Computed values

r²SCAN gives orthorhombic Lu3Ir2Ge3 in Cmcm, no. 63 a main component V_zz of the EFG tensor at Ir of 26.4 ×10²¹ V/m², an EFG asymmetry parameter η at the Ir site of 0.05, an unsigned quadrupole coupling constant (QCC) of Ir of 521 MHz and a highest ν_NQR(Ir) of 260 MHz.
r²SCAN gives hexagonal La5Pt3 in P63/mcm, no. 193 a main component V_zz of the EFG tensor at Pt of -18.0 ×10²¹ V/m² and an EFG asymmetry parameter η at the Pt site of 0.76.
r²SCAN gives monoclinic RbAu2Tl2 in C2/m, no. 12 a main component V_zz of the EFG tensor at Au of 21.1 ×10²¹ V/m² and an EFG asymmetry parameter η at the Au site of 0.19.
r²SCAN predicts that rhombohedral Au6Zn8Ge in R-3, no. 148 has a main component V_zz of the EFG tensor at Au of -6.02 ×10²¹ V/m², an EFG asymmetry parameter η at the Au site of 0.70, an unsigned quadrupole coupling constant (QCC) of Au of 79.7 MHz and a highest ν_NQR(Au) of 42.9 MHz.
r2SCAN+rVV10 gives monoclinic Y3PtTe in P21/m, no. 11 a main component V_zz of the EFG tensor at Pt of -38.4 ×10²¹ V/m² and an EFG asymmetry parameter η at the Pt site of 0.42.
r²SCAN predicts that tetragonal AcAu2In2 in I4/mmm, no. 139 has a main component V_zz of the EFG tensor at Au of -12.2 ×10²¹ V/m², an EFG asymmetry parameter η at the Au site of 0.00, an unsigned quadrupole coupling constant (QCC) of Au of 162 MHz and a highest ν_NQR(Au) of 81.0 MHz.
r2SCAN+rVV10 gives triclinic C6H18CoHgN4S5Sb2 in P-1, no. 2 a main component V_zz of the EFG tensor at Hg of 29.6 ×10²¹ V/m², an EFG asymmetry parameter η at the Hg site of 0.52, an unsigned quadrupole coupling constant (QCC) of Hg of 277 MHz and a highest ν_NQR(Hg) of 145 MHz.
r²SCAN predicts that hexagonal Ti3Rh2IrGa3 in P-62m, no. 189 has a main component V_zz of the EFG tensor at Ir of 11.5 ×10²¹ V/m², an EFG asymmetry parameter η at the Ir site of 0.04, an unsigned quadrupole coupling constant (QCC) of Ir of 228 MHz and a highest ν_NQR(Ir) of 114 MHz.
r²SCAN predicts that monoclinic Y4NiBi in P21/m, no. 11 has a main component V_zz of the EFG tensor at Ni of 7.31 ×10²¹ V/m², an EFG asymmetry parameter η at the Ni site of 0.82, an unsigned quadrupole coupling constant (QCC) of Ni of 28.6 MHz, a highest ν_NQR(Ni) of 15.8 MHz, a main component V_zz of the EFG tensor at Bi of -21.6 ×10²¹ V/m² and an EFG asymmetry parameter η at the Bi site of 0.24.
r²SCAN gives LaTiAs in P4/nmm a main component V_zz of the EFG tensor at La of 1.03 ×10²¹ V/m², an EFG asymmetry parameter η at the La site of 0.00, an unsigned quadrupole coupling constant (QCC) of La of 5.13 MHz, a highest ν_NQR(La) of 1.10 MHz, a main component V_zz of the EFG tensor at Ti of 1.89 ×10²¹ V/m² and an EFG asymmetry parameter η at the Ti site of 0.00.
r2SCAN+rVV10 gives monoclinic Cs6AgAu2I3 in C2/m, no. 12 a main component V_zz of the EFG tensor at Au of -0.48 ×10²¹ V/m², an EFG asymmetry parameter η at the Au site of 0.03, an unsigned quadrupole coupling constant (QCC) of Au of 6.31 MHz and a highest ν_NQR(Au) of 3.16 MHz.
r²SCAN predicts that cubic Sr3Ir4Ge4 in I-43m, no. 217 has a main component V_zz of the EFG tensor at Ir of -4.35 ×10²¹ V/m² and an EFG asymmetry parameter η at the Ir site of 0.00.
r²SCAN predicts that trigonal Na5Os3O12 in P31m, no. 157 has a main component V_zz of the EFG tensor at Os of 21.5 ×10²¹ V/m², an EFG asymmetry parameter η at the Os site of 0.33, an unsigned quadrupole coupling constant (QCC) of Os of 447 MHz and a highest ν_NQR(Os) of 228 MHz.
r²SCAN predicts that orthorhombic Y4IrGa3 in Pmm2, no. 25 has a main component V_zz of the EFG tensor at Ir of 13.5 ×10²¹ V/m², an EFG asymmetry parameter η at the Ir site of 0.68, an unsigned quadrupole coupling constant (QCC) of Ir of 266 MHz and a highest ν_NQR(Ir) of 143 MHz.
r²SCAN predicts that rhombohedral LaMg2Au2Sn2 in R-3m, no. 166 has a main component V_zz of the EFG tensor at Au of 3.85 ×10²¹ V/m², an EFG asymmetry parameter η at the Au site of 0.00, an unsigned quadrupole coupling constant (QCC) of Au of 50.9 MHz and a highest ν_NQR(Au) of 25.5 MHz.
r²SCAN gives monoclinic La4InGe in P21/m, no. 11 a main component V_zz of the EFG tensor at In of 1.85 ×10²¹ V/m², an EFG asymmetry parameter η at the In site of 0.33, an unsigned quadrupole coupling constant (QCC) of In of 34.6 MHz, a highest ν_NQR(In) of 5.72 MHz, a main component V_zz of the EFG tensor at Ge of 5.27 ×10²¹ V/m² and an EFG asymmetry parameter η at the Ge site of 0.41.